First-principles data

Calculations on TiMo2 in Fmmm with PET-OMAD-S (machine-learned potential) yield a B_0 of 195 GPa.
Calculations on Ta6NiPt in Pm-3 with HISS yield a B_0 of 239 GPa.
With MACE-MPA-0 (machine-learned potential), we obtain for LiFeZrSnO6 in R3 (remark: not the ground state) a B_0 of 128 GPa.
Calculations on TiNb5C3 in P31m with SevenNet-0 (machine-learned potential) (remark: doubtful: the cell is unstable against strain in DFT) yield a B_0 of 198 GPa.